| compound | symmetry | system | functional | remark | total energy with respect to the P-6m2 configuration with 50% unlike-atom pairs [meV atom⁻¹] |
|---|---|---|---|---|---|
| ordered Hf$_{0.5}$Zr$_{0.5}$CuGa | #187 | P-6m2 ordered phase, 25% dissimilar pairs | HISS | doubtful: it includes the strain energy of another functional's geometry | -12.68 |